Calculated properties

| formula | theory | remark | 0 K thermochemical threshold energy [eV] |
|---|---|---|---|
| VO(NH2)⁻ + NH2 channel of dissociative attachment to VO(NH2)2 in the gas phase | CCSD(T)//ωB97X-D3(BJ) | not checked against measurements; some of this molecule's thresholds have a large triples correction | 3.05 |
| gas-phase dissociative ionization e⁻ + As(tBu)Cl2 → AsCl2 + tBu⁺ + 2 e⁻ | B2GP-PLYP-D3(BJ)//ωB97X-D3(BJ) | not checked against measurements | 9.20 |
| gas-phase electron-impact dissociative ionization In(SiH3)3 + e⁻ → SiH3⁺ + In(SiH3)2 + 2e⁻ | PBE0-D3(BJ)//ωB97X-D3(BJ) | not checked against measurements | 10.75 |
| gas-phase dipolar dissociation AlCl2(NiPr2) + e⁻ → AlCl2⁻ + NiPr2⁺ (rearranged) + e⁻ | PBE0-D3(BJ)//ωB97X-D3(BJ) | not checked against measurements | 6.67 |
| the gas-phase dissociative ionization e⁻ + FeI → Fe⁺ + I + 2 e⁻ | r²SCAN-D4//ωB97X-D3(BJ) | not checked against measurements; includes a large, rough spin-orbit shift; a ground state's spin is unsure | 10.32 |
| the gas-phase dissociative electron attachment e⁻ + GaCl2(OPh) → GaCl(OPh) + Cl⁻ | PBE0-D3(BJ)//ωB97X-D3(BJ) | not checked against measurements | 0.56 |
| gas-phase dissociative ionization e⁻ + AlH2(iPr) → AlH(iPr) + H⁺ + 2 e⁻ | CCSD(T)//ωB97X-D3(BJ) | not checked against measurements | 17.18 |
| electron-impact polar dissociation of NO gas to O⁻ + N⁺ | B2GP-PLYP-D3(BJ)//ωB97X-D3(BJ) | not checked against measurements | 19.50 |